Calculated properties

thermal ALD of Rh on Rh(211) using Rh(EtCp)(COD) followed by H2, doses: 10 Pa for 2 s then 100 Pa for 10 s, with 5 s purges, cod: 1,5-cyclooctadiene
functional: a mean-field microkinetic model on rev-vdW-DF2 (worse than guessing on published processes)
remark: this model missed its lab check; every site acts as a step edge in the model; the precursor already loosens a ligand as it lands; the model has no sink for the precursor's carbon, so any that stays limits growth; no growth of Rh, with solid C favoured; that may be false, as this functional puts deposition too far uphill
net Rh growth per cycle (200 °C): 0.00 atoms/nm²